DFT results

Ba₂Zn₂SiSn (space group P6̄m2, #187), (112̄0) facet, film thickness 9.0 Å
functional: r²SCAN
EA: 2.9 eV

Cr₂Ag₂SbS₆ (space group C2/m, #12)
functional: LDA
remark: doubtful: it includes the strain energy of another functional's geometry
heat of formation: -0.4 eV atom⁻¹

intermetallic MoPd₆Zn (space group P4/mmm, #123)
functional: HSE12
density of electronic states g(E) within roughly 0.4 eV on either side of the Fermi level: 0.235 states/eV per atom

Sr₂CuAsO (space group P2₁/m, #11)
functional: PBEsol
polycrystalline shear wave velocity: 2.703 km s⁻¹
Debye temperature from elastic constants: 325.5 K

potassium thallium sulfide (KTlS₃) (space group Cc, #9), P_S center (next to 2 S), site fraction 1/24
functional: HSE06
calculated widest band gap in the vicinity of the Fermi level: 1.102 eV
calculated HOMO-LUMO energy gap ΔE_HL: 1.102 eV
net magnetic moment of the simulation cell (spin only): 1 μB
maximum site-projected spin moment: 0.237 μB

barium palladium germanide (BaPd₄Ge₄) (space group I4/m, #87), (101) facet, film thickness 8.3 Å
functional: PBEsol
density of electronic states g(E) within roughly 0.2 eV on either side of the Fermi level: 0.397 states/eV per atom

intermetallic AgCu₃ (space group P4/mmm, #123), neutral Vac_Cu center (next to 4 Ag and 8 Cu), Cu-rich case, periodic cell with 32 atoms
functional: SOGGA
defect formation energy: 1.1 eV

intermetallic AgCu₇ (space group Cmmm, #65), neutral Vac_Cu center (site 3 of 3), Cu-rich case, periodic cell with 32 atoms
functional: r2SCAN+SOC
remark: doubtful: it includes the strain energy of another functional's geometry
defect formation energy: 1.0 eV

scheelite-type SrMoO₄
functional: HSE06
lattice parameter a: 5.421 Å
lattice constant c: 12.06 Å
experimental value: a = 5.396, c = 12.023 Å (scheelite, 303 K, X-ray powder diffraction)

BeCdSnSiP₄ (space group I4̄, #82)
functional: PBEsol+D3
heat of formation: -0.2 eV atom⁻¹

GeSb₂Te₄ (space group R3m, #160), Hf_Sb center (site 2 of 2), site fraction 1/8
functional: r2SCAN+rVV10
lattice parameter a: 4.222 Å
lattice constant c: 42.79 Å
⟨d⟩ from the doped site to its 6 NNs: 2.905 Å
per-atom volume change ΔV/V_0: -0.221 %

intermetallic Pt₇Al (space group Fm3̄m, #225), neutral Vac_Pt center (next to 12 Pt), Al-rich case, periodic cell with 32 atoms
functional: vdW-DF-cx
remark: doubtful: it includes the strain energy of another functional's geometry
defect formation energy: 1.4 eV

intermetallic Au₅Ag, (101̄0) thin film, ~9 Å thick ({11-20} of the parent hexagonal lattice)
functional: HSE06
work function: 4.9 eV

intermetallic Ti₅Nb (space group Amm2, #38), (010) facet, film thickness 9.8 Å
functional: BEEF-vdW
remark: doubtful: it includes the strain energy of another functional's geometry
γ_surf: 1.9 J m-2

UCdO4 (space group Cmmm), (010) surface, 3.5 Å film
functional: HSEsol
calculated E_gap: 3.8 eV

Pb₂Sn₂SeTe₃ (space group C2/m, #12), (010) facet, film thickness 8.9 Å
functional: PBEsol
γ_surf: 0.3 J m-2

hafnium manganese boride (Hf₂MnB₂) (space group P4/mbm, #127)
functional: SevenNet-l3i5 (machine-learned potential)
K_0: 207 GPa

Pd8Te7Cl (space group P-3m1), far pair
functional: r²SCAN
remark: doubtful
pair binding energy (negative = bound): 0.172 eV

HfCaK2Se4 (space group P2/m, #10), potassium-site rubidium (site 2 of 2), substitution level 1/8
functional: optB88-vdW
remark: doubtful: it includes the strain energy of another functional's geometry
energy of substitution: 0.2 eV

HfZrCN (space group P3m1), neutral Zr-on-Hf antisite (site 1 of 3), 36-atom cell, from the pure elements
functional: PET-OMAD-S (machine-learned potential)
defect formation energy: 0.1 eV

corundum-type V2O3 (space group R-3c), (11-20) surface, 9.5 Å film
functional: HSE06
maximum site-projected spin moment: 1.704 μB

eulytine-type Bi₄Ge₃O₁₂, In_Ge center, site fraction 1/6
functional: r2SCAN+D3(BJ)-ATM
net magnetic moment of the simulation cell (spin only): 1 μB
maximum site-projected spin moment: 0.066 μB

intermetallic Ni₆AuIn₃Sn₂ (space group Pmm2, #25), Si_Sn center (site 1 of 2), site fraction 1/4
functional: mBEEF
remark: doubtful: it includes the strain energy of another functional's geometry
energy of substitution: 0.4 eV

ordered Cs₀.₂K₀.₈H (space group C2/m, #12), (010) facet, film thickness 8.1 Å
functional: r2SCAN+SOC
IP: 3.5 eV

lithium mercury bromide (Li₂HgBr₄) (space group I4̄, #82)
functional: r²SCAN
volume per atom: 29 Å3/atom

Nb₄AuSiC₂ (space group P6̄m2, #187), (112̄0) facet, film thickness 7.9 Å
functional: HSEsol
density of electronic states g(E) within roughly 0.2 eV on either side of the Fermi level: 0.384 states/eV per atom

Y4SbAsSe2 (space group P2/m), Ge substituting for As, 1 in 4
functional: r²SCAN
lattice parameter a: 7.205 Å
lattice parameter b: 4.174 Å
lattice constant c: 7.266 Å
⟨d⟩ from the doped site to its 6 NNs: 2.873 Å
per-atom volume change ΔV/V_0: 0.388 %

Sc10Ge4N3 (space group I4/mmm), S substituting for N (site 1 of 2), 1 in 6
functional: r²SCAN
lattice parameter a: 4.379 Å
lattice constant c: 31.75 Å
⟨d⟩ from the doped site to its 6 NNs: 2.328 Å
per-atom volume change ΔV/V_0: 4.000 %

intermetallic LaYInGa (space group P4mm, #99), (110) facet, film thickness 10.4 Å
functional: optPBE-vdW
density of electronic states g(E) within roughly 0.2 eV on either side of the Fermi level: 0.923 states/eV per atom

intermetallic BaYIn₂ (space group P4/mmm, #123), Ca_Ba center, site fraction 1/8
functional: HISS
density of electronic states g(E) within roughly 0.4 eV on either side of the Fermi level: 0.510 states/eV per atom

CoPt3Al4 (space group Im-3m)
functional: r²SCAN
magnetization M: 0.2 μB/atom

intermetallic YHfCu₄ (space group P4/mmm, #123)
functional: HSE12s
density of electronic states g(E) within roughly 0.2 eV on either side of the Fermi level: 0.398 states/eV per atom